First-principles data

| Crystal | Space group | System | experiment | Method | Remark | Result |
|---|---|---|---|---|---|---|
| Bi$_{4}$Ta$_{2}$O$_{11}$ | P-1, No. 2 | - | - | DFT (r2SCAN) | - | r2SCAN Boltzmann-transport lattice thermal conductivity κ$_{l}$ along the best-conducting direction at room temperature 1.93 W/(m K) |
| AlGeSe | R-3m, No. 166 | - | - | HSE06 with spin-orbit coupling where it matters | - | effective mass of electrons 0.55 mₑ |
| Pd$_{3}$AuO$_{4}$ | Cmmm, No. 65 | - | - | DFT (r2SCAN) | - | enthalpy of formation -0.42 eV per atom |
| Mg$_{3}$Sb$_{2}$ | P-3m1, No. 164 | - | density 3.99 g/cm³ (hexagonal, 298 K) | DFT (r2SCAN) | - | ρ 4.01 g/cm3; decomposition energy (negative if stable) 21 meV per atom; cohesion energy 2.54 eV per atom |
| CsAgCuTaTe$_{4}$ | Pma2, No. 28 | - | - | DFT (r2SCAN) | - | net spin moment 0.00 μB per atom |
| SbIF$_{2}$ | Pca2$_{1}$, No. 29 | - | - | r2SCAN+D4 | - | net spin moment 0.00 μB per atom |
| BaHgGeSe$_{4}$ | Ama2, No. 40 | - | - | r2SCAN+rVV10 | - | bulk modulus B$_{0}$ 33 GPa |
| NaAuGa$_{2}$Te$_{4}$(102) surface | I-4, No. 82 | - | - | r2SCAN+rVV10 | - | surface energy 0.34 J/m² |
| LiVO$_{2}$ | Cmc2$_{1}$, No. 36 | - | - | r2SCAN+U | - | net spin moment 0.00 μB per atom |
| MnGeO$_{4}$ | Pmmm, No. 47 | - | - | DFT (r2SCAN) | - | atomic volume 9.2 Å^3/atom |
| GeSi$_{2}$O$_{6}$ | C2/c, No. 15 | - | - | DFT (r2SCAN) | - | electronic contribution to the dielectric constant 2.55; min. optical phonon freq. (Γ point) 70 1/cm; top of the phonon spectrum at Γ with the LO–TO correction applied 1193 1/cm |
| Cu$_{5}$Zn$_{4}$Al | P-3m1, No. 164 | - | - | DFT (r2SCAN) | - | enthalpy of formation -0.12 eV per atom |
| Bi$_{8}$Ni$_{8}$O$_{23}$ | Pmn2$_{1}$, No. 31 | temperature: 300 | - | Boltzmann equation in PET-OMat, on a structure that the potential relaxed and DFT didn't | - | isotropic average of the lattice thermal conductivity κ$_{l}$ at room temperature from MLP-based BTE calculations 2.47 W/(m K); κ$_{L}$ along the highest-κ$_{L}$ direction (BTE, MLIP, 300 K) 2.83 W/(m K); κ$_{L}$ along the lowest-κ direction at room temperature (MLIP, BTE) 2.13 W/(m K); κ$_{L}$ anisotropy (max/min) at room temperature from the phonon BTE with an ML potential 1.33; Tr(κ$_{L}$)/3 of the isotope-pure crystal at room temperature from the phonon Boltzmann equation with an ML interatomic potential 2.47 W/(m K); MLIP-BTE average phonon linewidth normalized by frequency at room temperature 2.13 % |
| SrSnS$_{2}$ | Pm, No. 6 | - | - | r2SCAN+rVV10 | - | enthalpy of formation -1.50 eV per atom |
| ScC | C2/c | - | - | DFT (r2SCAN) | - | net spin moment 0.00 μB per atom |
| (PH4)Cl·3HF | P1 | - | - | hybrid DFT (HSE06) | - | calculated direct gap E$_{g}$^dir 7.17 eV |
| CsTa(BO3)2 | R-3m | - | - | DFT (r2SCAN) | - | modulus of rigidity 41 GPa; Young's modulus E 102 GPa |
| KAg3Au2 | P6/mmm | spin-orbit: if heavy | - | the Boltzmann equation for a metal (r2SCAN, scaled by Ziman's formula, with PBEsol's spin-orbit correction) | - | Ziman resistivity ρ$_{e}$-ph at T = 77 K (r²SCAN plus SOC correction, if any) 2.00 μΩ cm |
| NiW$_{2}$S$_{4}$F$_{2}$ | P-3m1, No. 164 | - | - | DFT (r2SCAN) | - | ρ 6.52 g/cm3; decomposition energy (negative if stable) 40 meV per atom; cohesion energy 5.11 eV per atom |
| Cs$_{2}$MgCl$_{4}$ | Pnma, No. 62 | - | - | DFT (r2SCAN) | - | bulk modulus B$_{0}$ 12 GPa |
| VPd$_{3}$ | P6$_{3}$/mmc, No. 194 | double counting: fixed, bands: r2scan, kelvin: 600 | - | r2SCAN+DMFT at 600 K with a fixed double counting | - | relative change in resistivity for a tenfold reduction in the assumed scattering rate 29 %; paramagnetic DMFT electronic thermal conductivity at 600 K 13.3 W/(m K) |
| LiGaO$_{2}$ | Pnma, No. 62 | - | - | r2SCAN+U | - | net spin moment 0.00 μB per atom |
| patronite VS$_{4}$ | - | - | density 2.81 g/cm³ (patronite) | DFT (r2SCAN) | - | ρ 2.62 g/cm3; decomposition energy (negative if stable) -34 meV per atom; cohesion energy 3.96 eV per atom |
| Hg2TaNbO6 | P3 | - | - | r2SCAN with independent particles and HSE06's gap, at 589 nm | - | birefringence at 589 nm (if below the direct band gap) 0.292; refractive index at 589 nm (for photon energies below the direct gap) 2.23 |
| Ca2AgBiTe4 | Cmmm | - | - | r2SCAN+rVV10 | - | bulk modulus B$_{0}$ 46 GPa |
| ZnBeO2 | I-42d | temperature: 300 | - | Boltzmann equation in r2SCAN | - | average κ$_{L}$ (r2SCAN, 300 K) 26.7 W/(m K); κ$_{lat}$ along the lowest-conductivity axis (T = 300 K, BTE, r²SCAN) 23.47 W/(m K); highest-to-lowest directional ratio of lattice thermal conductivity κ$_{l}$ at room temperature obtained by solving the BTE with r2SCAN force constants 1.20; mean phonon Γ/ω at room temperature (r2SCAN BTE) 0.89 %; wave-like tunneling fraction of the lattice thermal conductivity at room temperature from the Boltzmann transport equation with r2SCAN 1.14 % |
| BeAl$_{2}$O$_{4}$(10-10) surface | R-3, No. 148 | - | - | DFT (r2SCAN) | - | ionization energy 6.39 eV |
| ordered In$_{0.2}$Ga$_{0.8}$N | P2$_{1}$, No. 4 | - | In0.2Ga0.8N (alloy, P63mc): band gap 2.4 eV (film, 298 K, n-type, corrected for Fermi energy using interpolated electron mass, resonant Raman scattering) | hybrid DFT (HSE06) | - | calculated band gap 2.55 eV |
| MnGeN$_{2}$ | I-42d, No. 122 | temperature: 300 | - | Boltzmann equation in r2SCAN | without scattering by spins | average κ$_{L}$ (r2SCAN, 300 K) 54.5 W/(m K); κ$_{lat}$ along the lowest-conductivity axis (T = 300 K, BTE, r²SCAN) 49.25 W/(m K); highest-to-lowest directional ratio of lattice thermal conductivity κ$_{l}$ at room temperature obtained by solving the BTE with r2SCAN force constants 1.32 |
| InW$_{2}$O$_{6}$ | Fm-3m, No. 225 | - | - | r2SCAN+rVV10 | - | transparency bandwidth above the lowest plasmon energy 0.00 eV; spectral width of the hyperbolic region 0.00 eV; chroma √(a*² + b*²) 64; CIE L* 68; a* 3; b* (yellowness/blueness) 64 |
| InSnF$_{6}$ | R-3, No. 148 | - | - | DFT (r2SCAN) | - | bulk modulus B$_{0}$ 8 GPa |
| Be$_{12}$SiB$_{6}$ | Cm, No. 8 | - | - | DFT (r2SCAN) | - | enthalpy of formation -0.02 eV per atom |